Q: What does DD-PBE0 on HSE06 geometries give for the Be_Ga–Mg_Ga center in beta-Ga2O3 (charge -1, spin 1/2, on the Ga site with 4 O at a mean 1.84 Å and the Ga site with 6 O at a mean 2.00 Å, about C1 symmetry, nucleus: Ga with 4 O at 1.83 to 1.86 Å, 3.36 Å from the atom with the most spin) (remark: the isotropic part lacks core polarization)?
A: The gallium-69 contact hyperfine constant is -9.60 MHz and the dipolar hyperfine coupling T(⁶⁹Ga) (A∥ = A_iso + 2T) is 0.46 MHz.

Q: What does hybrid DFT (HSE06) give for Sc on Hf's site next to Zr on Hf's site in HfO2 (Pca21) (charge 0, spin 1/2, about C1 symmetry, nucleus: Hf with 7 O at 2.03 to 2.24 Å, 2.24 Å from the atom with the most spin) (remark: the electron may be partly the host's own)?
A: The ∫(ρ↑ − ρ↓) dV over the atom's Voronoi cell is -0.010 electrons, the p-orbital spin population in the atom's PAW sphere is -0.001 electrons and the N_d↑ − N_d↓ in the atom's PAW sphere is -0.010 electrons.

Q: What does RPBE on rescaled rev-vdW-DF2 geometries give for one Zr atom replacing one Si atom 2.7 Å under the Si-terminated (011) face of IrSi (indexed with b < a < c) (remark: the same calculation in rev-vdW-DF2 missed its lab check on pure metals; a whole plane shifted sideways, so it may depend on the slab's size)?
A: The substitutional energy of Zr at the Si site (μ_Zr and μ_Si from the pure solids) is 0.02 eV.

Task: estimate the HSE06 on r²SCAN geometries result for an In atom (with a share of the trapped electrons; neighbours O at 2.08, 2.20, 2.23 and 2.27 Å; nearest metal In at 3.09 Å; 1.98 Å from the defect) at an O vacancy (charge 0; the missing O was bonded to 4 In; nearest metals In at 1.7 Å, In at 2.0 Å, In at 2.3 Å, In at 2.7 Å and In at 3.4 Å) in amorphous form of In2O3 (remark: such values missed their lab check, which had only other elements; a learned potential made the glass).
Answer: C_Q (e²qQ/h) of ¹¹⁵In -144 MHz and electric field gradient asymmetry parameter 0.81

Task: estimate the hybrid DFT (HSE06) result for the Cu_Zn–S_O center in B4 ZnO (charge 0, spin 1/2, about Cs symmetry, nucleus: Cu with 3 O at 1.91 to 2.12 Å and 1 S at 2.22 Å, part of the defect and with the most spin) (remark: transition-metal guests' couplings missed their lab check; the orbital term is left out, and may be large).
Answer: ⁶³Cu anisotropic hyperfine constant b (A∥ = a + 2b) -250 MHz

Q: What does r²SCAN+rVV10 give for the reaction NH2(surface) + 1/2 Br2(g) → Br(surface) + 1/2 N2(g) + H2(g) on β-Si3N4(10-10) with 4.5 NH2 and 4.5 NH per nm², after replacing 3.0 NH2 per nm² by Br (1.32 nm² cell) (remark: not checked against measurements)?
A: The avg. reaction energy, zero to current coverage is 0.41 eV.

Task: estimate the DFT (PBEsol) result for a perovskite SrTiO3/CaTiO3 (110) superlattice ((m, n) = (2, 2) cation layers, stress σ = 0, space group P-1) (remark: not checked against measurements).
Answer: lowest Γ-point optical phonon frequency (80-atom cell, no LO-TO splitting) 33 cm^-1 and ω_max(Γ) (optical modes, 80-atom cell, no LO-TO splitting) 808 cm^-1

Q: What does r²SCAN+rVV10 give for wz-GaN with a cation-site In concentration of 8.33% ((0001) film, +3% biaxial strain, one Ga44In4N48 SQS, lowest-barrier unconstrained switching path found, 48 f.u.) (remark: not checked against measurements)?
A: The polarization switching barrier is 102.6 meV per formula unit.

Task: estimate the r²SCAN+rVV10 result for an O atom (in O3Ru; bonded to Ru, and to Si and Ge of the surface; one of 2 alike) of reacted RuO4 (split into ORu (on Ge and Si), 2 × O (on Ge and Si) and O (on Si)) on adsorbate-free (100) surface of Si0.5Ge0.5 with p(2×2)-ordered tilted dimers (coverage 0.82 × 10¹⁴ cm⁻²) (remark: one random arrangement of the alloy; other products may be lower).
Answer: O-Ru bond distance 2.26 angstrom, bond length between adsorbate O and surface Si 1.72 angstrom, bond length between adsorbate O and surface Ge 1.85 angstrom and Δz above the uppermost heavy atom of the adsorbate-free surface -2.1 angstrom

Q: What does ωB97M-V/C-PCM//B3LYP-D4 give for OH⁻-mediated Si–N bond breaking in the SiF3-N(SiH3)2 cluster model of silicon nitride in water (A-type (associative) path, +1 explicit H2O, 1 M etchant) (remark: this method missed its lab check; no saddle was found, so a constrained structure stands in for it; with so few waters the separated reactants lie too high, so the etchant seems too reactive)?
A: The free energy of TS1 (Si–O formation with H transfer) relative to the isolated reactants at 25 °C is 31.5 kJ/mol.

Task: estimate the DFT (r2SCAN) result for an In atom (bonded to 6 O; to 5 O without the defect; 2.97 Å from the defect) at interstitial H (charge +1; as a hydroxyl; nearest metals Ga at 2.7 Å, Ga at 2.7 Å, In at 2.8 Å, In at 2.8 Å and In at 3.0 Å) in amorphous In-Ga-Zn oxide (In:Ga:Zn = 4:1:1) (remark: not checked against measurements; a learned potential made the glass; without the cell's charged background, about 0.2 eV higher per unit of positive charge; with the core hole its sign may differ).
Answer: In 1s binding energy shift in the initial-state approximation, relative to the In mean in the pristine film -0.04 eV and ΔE_B(In 1s, initial state) with respect to the same site in the defect-free cell 0.37 eV

Q: What does r²SCAN+rVV10 give for Gd,Si-codoped t-Hf0.5Zr0.5O2 (P42/nmc) with 6.25% Gd and 3.12% Si on the cation sublattice and 1.56% of O sites vacant for charge compensation (relaxed lattice parameters and positions (zero stress), one Zr15Hf14Gd2SiO63 SQS, no configurational averaging) (remark: not checked against measurements)?
A: The ⟨ε_∞⟩ is 4.83.